Computed values

At the optB88-vdW//rev-vdW-DF2 level, Mo(cyclo[CCHCHCHCH]) adsorbed on Si-terminated tetragonal MoSi2(112) (remark: the same calculation in rev-vdW-DF2 missed its lab check) shows a formation energy relative to Mo(s), CH₄(g) and H₂(g) of 4.07 eV. According to transition-state theory on RPBE//r2SCAN+rVV10, the reaction InCH3(g) + H* → InH(CH3)* (insertion in a surface bond) at a surface P atom on H-passivated In₀.₅Ga₀.₅P(001) with a 2×2 reconstruction (a single H on every dimer, surface cell of 1.28 nm²) (remark: not checked against measurements; one random arrangement of the alloy) has a log10 of the rate in s⁻¹ per unoccupied site for gas-phase reactant at 1 Torr crossing the barrier at 400 °C of -1.5, a log10 of the rate in s⁻¹ per unoccupied site for gas-phase reactant at 1 Torr crossing the barrier at 550 °C of -0.8 and a log10 of the rate in s⁻¹ per unoccupied site for gas-phase reactant at 1 Torr crossing the barrier at 700 °C of -0.2. According to PBE0-D3(BJ)//ωB97X-D3(BJ), the gas-phase dissociative electron attachment e⁻ + MgEt(OH) → MgEt + OH⁻ (remark: not checked against measurements) has a minimum energy thermochemically required for the reaction at 0 K of 2.86 eV. According to ωB97M-V/SMD//B3LYP-D4 with 12 explicit outer waters, the singly charged HSO₃ anion in the aqueous phase (singlet, protonated at O; ligand, in any protonation state: sulfite) has a mean net charge of the outer water shell from IAO population analysis of -0.28 e. According to r2SCAN + T-matrix and Boltzmann transport, selenium on a lattice site (Se_{Si}) in diamond cubic Si (Fd-3m) (charge +2, defect conc. 1E20 cm-3, w/o free-carrier scattering) (remark: this method missed its lab check on dopants that give free carriers) has a thermal conductivity (lattice part, 200 K) of 132 W/m·K, a thermal conductivity (lattice part, 400 K) of 67.7 W/m·K and a thermal conductivity (lattice part, 600 K) of 46.7 W/m·K. At the r2SCAN+rVV10 level, Cl adsorbed on clean Mo(110), coverage 4.8 nm⁻² (in-plane supercell area: 0.84 nm2) shows a pre-modification mean Bader charge of surface Mo that becomes bonded to 1 added Cl of -0.07 e, a mean net atomic charge (Bader) after modification, surface Mo with 1 added Cl neighbors of 0.15 e, an avg. Mo-Mo back bond length, surface before modification, intact bonds, surface Mo with 1 added Cl of 2.695 angstrom and a mean bond distance from surface Mo carrying 1 added Cl to its back-bonded Mo neighbours, intact bonds, after modification of 2.703 angstrom. At the r2SCAN+rVV10 level, a free-standing HfO₂ slab (parent phase: monoclinic P21/c, orientation: (-111), cation layers: 5) (2-by-1 cell, both faces clean) (remark: not checked against measurements) shows a distance between cation planes 1 and 2, counting inward from the surface (average of top and bottom faces) of 3.150 angstrom and a distance between cation planes 2 and 3, counting inward from the surface (average of top and bottom faces) of 3.140 angstrom. According to r2SCAN molecular dynamics, one impact of a neutral 8 eV He atom on bare W(100) (incident along the normal, on a line that passes 0.53 Å from W at the top and 1.73 Å from W 1.5 Å below the top, slab at 0 K, depths below the host's highest atom, negative above it) (remark: one trajectory, not a mean) has an E_kin of the projectile at 0.7 fs of 7.97 eV, an E_kin of the projectile at 4 fs of 7.91 eV, an E_kin of the projectile at 7.3 fs of 7.76 eV, an E_kin of the projectile at 10.7 fs of 6.65 eV, an E_kin of the projectile at 13.8 fs of 1.13 eV and an E_kin of the projectile at 16.5 fs of 4.70 eV. At the DFT (r2SCAN) level, the 10 non-hydroxyl O atoms (those within 4 Å of the defect) at interstitial H (charge -1; as a hydroxyl; nearest metals Zn at 2.5 Å, In at 2.7 Å, Ga at 2.7 Å, Ga at 2.9 Å and Ga at 3.0 Å) in amorphous indium gallium zinc oxide with an atomic ratio of In:Ga:Zn = 2:1:2 (remark: not checked against measurements; a learned potential made the glass; it may ionize in a larger cell; metals trap two of the electrons, and in HSE06 such forms are almost never as stable as charge +1; includes a lasting rearrangement of the glass; without the cell's charged background, about 0.2 eV higher per unit of positive charge) shows an initial-state contribution to the mean oxygen 1s binding-energy shift from the same atoms in the absence of the defect of -0.05 eV. According to r2SCAN+rVV10, tetragonal (P42/nmc) ZrO₂ with uncompensated O vacancies on 1.56% of the O sites (epitaxially constrained to the polar phase's +2% biaxially strained (001) plane, in its own most stable orientation, Zr₃₂O₆₃ cell) (remark: this method missed its lab check; the tetragonal cell is distorted, and is tetragonal only on average) has a ⟨ε^S⟩, static relative permittivity of 18.6, a clamped out-of-plane static dielectric constant with the c axis lying in the film plane of 20.4, a minimum principal value of the static relative permittivity tensor at fixed strain of 14.6, an intermediate principal value of the clamped static dielectric tensor of 20.1 and a maximum principal static dielectric constant, strain-clamped of 21.0. According to HSE06 on r2SCAN geometries, an O atom (neighbours Zn at 1.87 Å (which has 4 O), Zn at 1.93 Å (4 O), In at 2.09 Å (6 O); 2.57 Å from the defect) at interstitial H (charge 0; as H on metal; nearest metals Zn at 1.7 Å, Zn at 1.9 Å, In at 2.7 Å, Ga at 2.9 Å and Ga at 3.1 Å) in a-InGaZnO₄ (cooling rate 270 K/ps) (remark: a learned potential made the glass; the structure isn't a minimum in HSE06; this form is never the stable one in HSE06) has a local s spin magnetization inside the PAW sphere of 0.003 electrons and a spin-up minus spin-down p occupancy of the atom's PAW sphere of 0.106 electrons. According to transition-state theory on rev-vdW-DF2//r2SCAN+rVV10, tetrakis(dimethylamido)hafnium adsorbed on a full inhibitor layer of butylphosphonic acid (bound by BuPO3H2 + OH* → PC4H10O3* + H2O; 4.5 per nm²) on hydroxylated m-ZrO₂(-111), bridging OH coverage 4.5 nm⁻² (1.33 nm² periodic slab model) (remark: not checked against measurements; the reference layer relaxed to a lower form; with estimated vibrations) has a decadic logarithm of the molecular desorption rate constant in s⁻¹ at 150 °C of 12.9.